Computed values

[r2SCAN] amorphous InGaZnO4 of low density (5.24 g/cm³), Ga atom (bonded to 4 O; 3.64 Å from the defect) at an O vacancy (charge +2; the missing O was bonded to 2 Ga and 1 Zn; nearest metals Zn at 1.7 Å, Ga at 2.6 Å, Ga at 2.8 Å, Ga at 3.6 Å and Ga at 3.7 Å) (remark: such values missed their lab check; a learned potential made the glass; includes a lasting rearrangement of the glass): gallium-71 quadrupolar coupling C_Q = -18.2 MHz, η_Q = 0.69